DFT results

At the GLLB-SC level, Sr2SnTiO6 (I4/m) (-1.5% biaxial strain in the (100) plane) shows a theoretical smallest direct gap of 5.506 eV. According to GW (G0W0 from PBE), CsCl-type CsBr (Pm-3m) has a theoretical smallest direct gap of 6.385 eV. Experiment gives it a band gap of 7.3 eV (CsCl type, mostly low-temperature values). At the mBJ level, MgHgSe2 (#160) shows a theoretical smallest direct gap of 1.101 eV. At the HSE06@PBE level, Cs2AgYCl6 (Fm-3m) (+1.5% uniaxial strain along [001]) shows a theoretical smallest direct gap of 5.872 eV. At the HSE03 level, BaHCl (#194) (at the lattice parameters of SrHCl) shows a theoretical smallest direct gap of 4.505 eV. According to HSE06, 2H-SiGe (-0.75% axial strain in the [1-100] direction) has a theoretical smallest direct gap of 1.151 eV. At the HSE06@PBE level, Al4B3P7 (#8) ((001) biaxial strain, ε = -0.5%) shows a theoretical smallest direct gap of 1.644 eV. At the PBEsol level, LuBiAl2O6 (#123) shows a theoretical smallest direct gap of 2.823 eV.